Calculated properties

InNpI6 in C2
functional: r2SCAN+rVV10
mean atomic volume: 42.3 Å^3/atom

ordered Sr0.5Ca0.5S in P4/mmm
functional: r2SCAN+rVV10
absolute value of the nuclear quadrupole coupling constant of calcium: 0.061 MHz
frequency of the uppermost Ca NQR line: 0.013 MHz

Sr2VN3 in Cmcm
functional: DFT-r2SCAN
avg. Bader vol. (Sr): 18.6 Å³
avg. Bader vol. (V): 8.1 Å³
avg. Bader vol. (N): 18.6 Å³

KNaMnH9 in Pnma
functional: r2SCAN shifted to the HSE06 gap
index of refraction for a-polarized light (589 nm): 1.80
index of refraction for b-polarized light (589 nm): 1.79
refractive index at 589 nm for light polarized along c: 1.79

Pd2Pt6In in C2/m
functional: DFT-r2SCAN
imaginary dielectric function ε_2 (interband only) at 0.5 eV: 103
imaginary dielectric function ε_2 (interband only) at 0.75 eV: 63
imaginary dielectric function ε_2 (interband only) at 1 eV: 42
imaginary dielectric function ε_2 (interband only) at 1.25 eV: 31
imaginary dielectric function ε_2 (interband only) at 1.5 eV: 26
imaginary dielectric function ε_2 (interband only) at 2 eV: 19

CaScS2 in R-3m
functional: DFT-r2SCAN
mean atomic volume: 19.9 Å^3/atom

Ni2Mn3Cr(PO4)6 in P1
functional: r2SCAN+U
site-resolved magnetic moment (Cr): -2.38 μ_B

Na2GaVF8 in Cmmm
functional: r2SCAN+U
calculated E_gap: 1.78 eV